Compound; Symmetry; Case; Functional; Remark; Result
non-crystalline silicon oxycarbide containing 9 atom % C but no H (simulation cell Si42C10O64); -; reaction Si-C + H2O → Si-OH + H-C of one molecule with one Si-C bond, at one 1.98 Å bond picked for a low product, with the attacked Si bonded to 3 O and 1 C, and the leaving C to 4 Si at angles of 108°, 108° and 120° to the bond; PBE0-D3(BJ) on r2SCAN+rVV10 geometries; "barely checked against measurements; the glass is a bond-switching model; probably about 0.2 eV too low, to judge by coupled cluster on molecules; the highest of 3 saddles; a higher saddle may lie on the way"; transition-state energy relative to the gas-phase molecule and pristine glass 0.55 eV
Si-doped tetragonal HfO2 (P42/nmc) with 12.5% of the cation sites substituted; -; unstressed, disorder represented by a single Hf28Si4O64 quasirandom cell; HSE06 on r2SCAN+rVV10 geometries; "the same calculation in r2SCAN+rVV10 missed its lab check; the monoclinic phase is strongly distorted; the tetragonal cell is distorted, and is tetragonal only on average"; relative energy with respect to the monoclinic phase 36.6 meV per formula unit
unimolecular gas-phase decomposition of AlF(OH)2 to AlF(OH) + OH; -; -; ωB97M-V//ωB97X-D3(BJ); not checked against measurements; energy required to break the bond at T = 0 K 5.52 eV
unimolecular decomposition of RhI(CO)2(g) to Rh(CO)2(g) and I(g); -; -; B2GP-PLYP-D3(BJ)//ωB97X-D3(BJ); not checked against measurements; energy required to break the bond at T = 0 K 2.68 eV
gas-phase dissociative ionization e⁻ + MnMe → Mn⁺ + CH3 + 2 e⁻; -; -; B2GP-PLYP-D3(BJ)//ωB97X-D3(BJ); "not checked against measurements; a ground state's spin is unsure"; thermochemical reaction threshold ΔE(0 K) 8.58 eV
C; Fd-3m; Na on C's site, neutral, 3 unpaired electrons; DFT-PBEsol; "from a small supercell, whose images affect the defect strongly; rough, as a distortion around the defect is nearly unstable"; "longitudinal force constant Φ_L(Na–C) for the 3 C atoms nearest to Na 18.5 eV/Å²; Na–C stretching force constant for the 4th nearest C atom 16.8 eV/Å²"
Lu3Ir3Ga8; Immm, No. 71; relaxed using the r2SCAN functional, a the shortest axis and c the longest; DFT-HSE06; -; "ρλ along the a axis at constant λ 16.0 ×10⁻¹⁶ Ω m²; ρ₀λ product along b (constant mean free path approximation) 22.1 ×10⁻¹⁶ Ω m²; ρ₀λ product along c (constant mean free path approximation) 37.6 ×10⁻¹⁶ Ω m²; resistivity scaling figure of merit ρλ (constant-λ approximation, from orientation-averaged σ) 22.3 ×10⁻¹⁶ Ω m²"
PSG with a cation fraction P/(P + Si) of 1/9 (model Si32P4O74); -; one NH3 molecule, deepest energy well in a single cell, centered 2.25 Å from the closest atom of the undisturbed matrix, with a closest contact of 1.98 Å between N and Si; PBE0-D3(BJ) on r2SCAN+rVV10 geometries; "not checked against measurements; the glass is a bond-switching model"; incorporation energy relative to the isolated gas species (negative if bound) -0.92 eV
rhombohedral BaTiO3; R3m; Ga on Ba's site, with the pure elements as reservoirs; rev-vdW-DF2 with HSE06 band edges; not checked against measurements; "energy of defect formation with the Fermi level at the gap centre 4.86 eV; equilibrium charge state for a mid-gap Fermi level 1 e"
Co(CO)3(NO)(a) → Co(CO)3(a) + NO(a) on the cobalt (0001) surface; -; -; harmonic transition-state theory on rev-vdW-DF2; "this method missed its lab check on barriers; it probably has a faster way to split"; common logarithm of the reaction probability per molecule striking the surface from the gas at 300 °C 0.0
reaction MoH(cyclo[CCHCHCHCH])(CO)3* → MoH(CO)3* + cyclo[CCHCHCHCH]* on Mo(110); -; -; r2SCAN+rVV10//rev-vdW-DF2; "the same calculation in rev-vdW-DF2 missed its lab check; the barrier may be far too high, as the path may not begin at the reactant's lowest pose"; activation barrier relative to the adsorbed reactant 0.78 eV
c-silicon; -; Pt–N complex (Pt_{Si}–N_{Si}), charge 0, spin 1/2, about C1 symmetry, nucleus: N with 3 Si at 1.88 Å and 1 Pt at 2.48 Å, part of the defect, 2.48 Å from the atom with the most spin; PBEsol on HSE06 geometries; this charge is never the stable one; "isotropic hyperfine parameter A_iso of ¹⁴N -0.06 MHz; ¹⁴N dipolar HFCC A_dip (A∥ = A_iso + 2A_dip) 0.80 MHz; ¹⁴N nuclear quadrupole coupling constant -1.83 MHz; Voronoi spin population of the atom 0.018 electrons"